Simulation summary

rev-vdW-DF2 on r²SCAN+rVV10 geometries gives one Ne atom in organosilicate glass (SiCOH) in porous form (methyl:Si = 2:3, cell formula Si27C18O45H54) (lowest-energy solute site in one amorphous cell, centred 2.69 Å from the nearest atom of the solute-free host, minimum solute–host separation r(Ne–H) = 2.75 Å) (remark: not checked against measurements; the glass is a bond-switching model) a solution energy (from the free gas, negative if bound) of -0.09 eV.
r²SCAN with a full core hole gives an O atom (neighbours Ga at 1.83 Å (which has 4 O), Zn at 1.96 Å (4 O), In at 2.24 Å (6 O)) in non-crystalline In–Ga–Zn oxide with [In]:[Ga]:[Zn] = 1:3:6 (quenched sample #4, defects: none, rearranged to lower energy, broadening: 1 eV, energy calibration: measured ZnO peak) (remark: such values missed their lab check; a learned potential made the glass) an onset of the O K-edge absorption (where the cross-section reaches 0.25 Mb) of 531.68 eV, a centroid of the O K-edge absorption (over 528 to 548 eV) of 538.66 eV, a peak energy of the O K-edge absorption (1st of 4 peaks) of 532.9 eV, a peak energy of the O K-edge absorption (2nd of 4 peaks) of 539.2 eV, a peak energy of the O K-edge absorption (3rd of 4 peaks) of 545.2 eV and a peak energy of the O K-edge absorption (4th of 4 peaks) of 547.3 eV.
optB88-vdW//r²SCAN+rVV10 gives the reaction tBuCOOH → O2CtBu* + H* (by O-H scission, with the H going to the surface's N; tBuCOOH = pivalic acid) on bare TiN(100) (1.16 nm² cell) (remark: not checked against measurements) a reaction energy (from the separated reactants to the adsorbed products) of -1.86 eV.
r2SCAN gives slip by 1/6[11-2] on the (111) plane in Au1 Cu1 (P4/mmm, No. 123) (remark: not checked against measurements) a greatest restoring stress (relaxed only along the normal) of 6.62 GPa and a fault energy after the whole slip (relaxed only along the normal) of 215 mJ/m².
PBEsol + spin-orbit coupling + Landauer transport predicts that the Σ83 (992)[1-10] symmetric tilt grain boundary in bcc W (remark: the same calculation in r2SCAN missed its lab check) has a specific resistance of 1.32 fΩ m², a mean electron reflection probability of 50.0 % and a Landauer conductance per area of 0.3803 ×10¹⁵ S/m².
r²SCAN+rVV10//rev-vdW-DF2 predicts that an adlayer of CH3C on the Si termination of C54-structured TiSi2(111) (slab cell with a surface area of 1.36 nm²) (remark: not checked against measurements; the surface itself rearranges; lies above a mixture of thinner and denser layers in rev-vdW-DF2) has a mean formation energy per adsorbate (5.9 per nm², against CH4(g) and H2(g)) of 2.16 eV.
r²SCAN+rVV10 gives the HfO2 (001) facet (monoclinic, aminated, bridging NH2 density 3.8 nm⁻², bridging OH density 3.8 nm⁻²) after an areal HCl uptake of 5.7 nm⁻² (1.05 nm² slab cell) (remark: a rebuilt layer, which a real surface needn't reach; the starting surface has a lower form) a mean Bader charge before the modification (surface Hf bonded to 1 Cl of the added atoms) of 2.68 e, a mean Bader charge after the modification (surface Hf bonded to 1 Cl of the added atoms) of 2.69 e, a mean length of the intact back bonds to N, O before the modification (surface Hf bonded to 1 Cl of the added atoms) of 2.134 Å and a mean length of the intact back bonds to N, O after the modification (surface Hf bonded to 1 Cl of the added atoms) of 2.133 Å.
CCSD(T)//ωB97X-D3(BJ) predicts that the gas-phase DEA pathway from SiH(OSiH3) to the fragment anion SiH3O⁻ and its neutral counterpart SiH (remark: not checked against measurements) has a thermochemical threshold energy at 0 K of 2.07 eV.